First-principles data

wurtzite gallium mononitride in P6₃mc, vanadium incorporated on the gallium sublattice / r2SCAN, against HSE06's band edges / E_C − E_D: 1.18 eV / depth of the defect's deepest level from the nearer band edge: 1.27 eV
Au1 Br1 O2 Sr2 in R3̄m / r2SCAN+rVV10 / ρ: 5.88 g/cm3 / energy relative to the most stable decomposition products: 16 meV/atom / cohesive energy per atom: 4.71 eV atom⁻¹
Ba2AgO2Br in R-3m, (10-11) surface / r2SCAN+rVV10 / surface energy: 0.65 J m-2
Ce1 Ge2 Mg2 in P4/mmm / r2SCAN / magnetic moment: 0.00 μB per atom
Ba2 Cl1 Cu1 O2 in R3̄m / HSE06 / theoretical VBM–CBM gap: 3.88 eV
As1 Ce2 Se1 in P4/mmm, (110) face / r2SCAN+rVV10 / electron work function: 2.81 eV
In2 La1 Rh1 in Cmcm, (112) face / r2SCAN+rVV10 / electron work function: 3.83 eV
Al1 Si31 in I4̄3m, (411) face / r2SCAN / surface energy: 1.54 J m-2